DFT results

an N vacancy near the interface of SiO2 on Si3N4 (3.1 Å into the amorphous Si3N4 from interface 1, at a site bonded to 3 Si) was studied in hybrid DFT (HSE06) (remark: one site in one model; a metastable level; the glass itself may hold the carrier; a nearby site is lower; a lower state of another sort isn't counted; this method missed its lab check), where its transition level above valence band of amorphous Si3N4 (-1/-2) equals 4.02 eV, its transition level below conduction band of amorphous Si3N4 (-1/-2) equals 0.42 eV, its transition level above valence band of amorphous SiO2 (-1/-2) equals 6.44 eV and its transition level below conduction band of amorphous SiO2 (-1/-2) equals 1.03 eV.